Calculated properties

Calculations on TlMgScTe3 (P21/m) with r²SCAN+rVV10 yield a NN Mg–Te separation of 2.72 Å, a NN Sc–Te separation of 2.88 Å and a NN Tl–Te separation of 3.38 Å.

With r2SCAN, we obtain for TaMnAl2 (P4mm) a NN Mn–Al separation of 2.55 Å, a NN Ta–Mn separation of 2.59 Å and an Al–Al nearest-neighbor distance of 2.71 Å.

With r2SCAN, we obtain for Zr3Co8Au (P3m1) a Co–Co nearest-neighbor distance of 2.39 Å, a NN Zr–Co separation of 2.77 Å and a NN Co–Au separation of 2.83 Å.

Calculations on BaNiCuSi (P-6m2) with r2SCAN yield a NN Ni–Si separation of 2.37 Å, a NN Cu–Si separation of 2.40 Å, a NN Ba–Ni separation of 3.10 Å and a NN Ba–Cu separation of 3.16 Å.

With r²SCAN+rVV10, we obtain for Er2SiBr2 (P-3m1) a NN Er–Si separation of 2.81 Å and a NN Er–Br separation of 2.91 Å.

With r²SCAN+U+rVV10, we obtain for CsK2MnCl8 (P2/m) a NN Mn–Cl separation of 2.29 Å, a Cl–Cl nearest-neighbor distance of 2.75 Å, a NN K–Cl separation of 3.05 Å and a NN Cs–Cl separation of 3.60 Å.

Calculations on Li2RaZn2Ge2 (R-3m) with r2SCAN yield a NN Zn–Ge separation of 2.54 Å, a NN Li–Zn separation of 2.73 Å and a NN Ra–Ge separation of 3.54 Å.

With r2SCAN, we obtain for Cs2KCdF5 (Immm) a NN Cd–F separation of 2.18 Å, a NN Cs–F separation of 2.92 Å and a NN K–F separation of 3.15 Å.

Calculations on Sr3CaCu2O6 (Cm) with r²SCAN+U yield a NN Cu–O separation of 1.94 Å, a NN Ca–O separation of 2.43 Å and a NN Sr–O separation of 2.45 Å.

With r2SCAN, we obtain for Ba3Sr12Mg (P4/mmm) a NN Sr–Mg separation of 3.90 Å, a Sr–Sr nearest-neighbor distance of 3.90 Å and a NN Ba–Sr separation of 4.34 Å.

With r2SCAN, we obtain for Cs2Ca(SeO3)2 (R-3m) a NN Se–O separation of 1.70 Å, a NN Ca–O separation of 2.39 Å and a NN Cs–O separation of 3.25 Å.

Calculations on Nb3As2 (P4/m) with r2SCAN yield a NN Nb–As separation of 2.55 Å and a Nb–Nb nearest-neighbor distance of 2.87 Å.

Calculations on La2Zn5Ge3 (Ibam) with r2SCAN yield a NN Zn–Ge separation of 2.48 Å, a Zn–Zn nearest-neighbor distance of 2.53 Å and a NN La–Ge separation of 3.24 Å.

Calculations on MgZrAu2 (Fm-3m) with r2SCAN yield a NN Mg–Au separation of 2.90 Å and a NN Zr–Au separation of 2.90 Å.

With r2SCAN, we obtain for melilite-type Ba2MgSi2O7 a NN Si–O separation of 1.61 Å, a NN Mg–O separation of 1.97 Å and a NN Ba–O separation of 2.66 Å.

Calculations on MgCo2(PO4)2F2 (P-1) with r²SCAN+U yield a NN P–O separation of 1.50 Å, a NN Co–O separation of 1.87 Å and a NN Mg–F separation of 1.99 Å.

Calculations on SnBr4·5H2O (C2/c) with r²SCAN+rVV10 yield a NN O–H separation of 0.97 Å, a NN Sn–O separation of 2.14 Å, a NN H–Br separation of 2.43 Å and a NN Sn–Br separation of 2.57 Å.

With r2SCAN, we obtain for ZrTi2Al (Cmcm) a Ti–Ti nearest-neighbor distance of 2.76 Å, a NN Ti–Al separation of 2.87 Å and a NN Zr–Ti separation of 2.95 Å.

Calculations on Y2FeNpO8 (Cmmm) with r²SCAN+U yield a NN Fe–O separation of 1.89 Å, a NN Np–O separation of 1.98 Å and a NN Y–O separation of 2.19 Å.

Calculations on C12H14FeN4O6 (P-1) with r²SCAN+rVV10 yield a NN O–H separation of 0.98 Å, a NN C–H separation of 1.08 Å, a NN C–O separation of 1.24 Å, a NN C–N separation of 1.33 Å and a NN Fe–O separation of 2.07 Å.

With r2SCAN, we obtain for NdPaO4 (R-3m) a NN Pa–O separation of 2.17 Å and a NN Nd–O separation of 2.45 Å.

With r2SCAN, we obtain for LaPd7Zn5 (Imm2) a NN Pd–Zn separation of 2.55 Å, a Zn–Zn nearest-neighbor distance of 2.60 Å and a NN La–Pd separation of 2.97 Å.

With r²SCAN+rVV10, we obtain for Tl3USb2Se6 (C2/m) a NN Sb–Se separation of 2.88 Å, a NN U–Se separation of 2.93 Å and a NN Tl–Se separation of 3.26 Å.

With r2SCAN, we obtain for FeAlGe (P42/mmc) a NN Fe–Al separation of 2.45 Å and a NN Fe–Ge separation of 2.45 Å.